Computed values

We ran HSE on Cs4TlCa3Br12 (cesium thallium calcium bromide) (Im-3m) and found that its max abs(m) in Tl atomic spheres is 0.28 μB.
When Ba2CaIr3O12 (barium calcium iridium oxide) (C2/m) is calculated with HSE, the max abs(m) in Ir atomic spheres is 0.66 μB and the max abs(m) in O atomic spheres is 0.35 μB.
When SrCr(PO4)2 (P-1) is calculated with HSE, the max abs(m) in Cr atomic spheres is 1.72 μB.
We ran HSE on NaAg2RhCl8 (sodium silver rhodium chloride) (P-1) and found that its max abs(m) in Ag atomic spheres is 0.40 μB and its max abs(m) in Cl atomic spheres is 0.15 μB.
We ran HSE on K2NiMo2O8 (potassium nickel molybdenum oxide) (Cmce) and found that its max abs(m) in Ni atomic spheres is 1.71 μB.
We ran HSE on Pb2WF8 (lead tungsten fluoride) (P-1) and found that its max abs(m) in W atomic spheres is 0.91 μB.
When MoN2F5 (Immm) is calculated with HSE, the max abs(m) in Mo atomic spheres is 0.49 μB.
When LiYMo3O8 (lithium yttrium molybdenum oxide) (P3m1) is calculated with HSE, the max abs(m) in Mo atomic spheres is 1.02 μB.
When NaCaFeAmO6 (F-43m) is calculated with HSE, the max abs(m) in Fe atomic spheres is 3.82 μB, the max abs(m) in Am atomic spheres is 3.60 μB and the max abs(m) in O atomic spheres is 0.10 μB.
We ran HSE on NaVSi2O6 (C2/c) and found that its max abs(m) in V atomic spheres is 1.52 μB.
When LiTiV2O6 (lithium titanium vanadium oxide) (P1) is calculated with HSE, the max abs(m) in V atomic spheres is 1.50 μB.
We ran HSE on Sr8Rh3IrO16 (strontium rhodium iridium oxide) (I-4) and found that its max abs(m) in Ir atomic spheres is 0.79 μB, its max abs(m) in Rh atomic spheres is 0.56 μB and its max abs(m) in O atomic spheres is 0.13 μB.